hcp cadmium, +0.8% uniaxial strain parallel to [0001] | DFT-PBEsol (remark: doubtful; without LO-TO splitting) | maximum zone-center phonon frequency (no LO-TO splitting) 90 cm^-1